DFT results

At the r2SCAN level, Ge2 V1 in P6₂22 shows a mass density of 7.52 g/cc, a formation energy with respect to competing phases of 95 meV atom⁻¹, a cohesive energy of 4.27 eV atom⁻¹ and an electronic DOS g(E_F) of 0.38 per eV per atom. At the Boltzmann equation in r²SCAN level, O6 V1 Y3 in Cmc2₁ (temperature: 300) shows a mean relative spectral width of the phonon modes at 300 K from Boltzmann transport theory at the r²SCAN level of 2.17 % and a relative coherence contribution to the lattice thermal conductivity at 300 K (BTE, r2SCAN) of 10.17 %. At the r2SCAN level, Ir1 Se1 Sn1 in P2₁/c shows a shear modulus of 80 GPa and a Young's modulus E of 199 GPa. At the r2SCAN level, the (0001) surface of geikielite (MgTiO₃) in R3̄ shows a surface energy of 1.21 J m-2.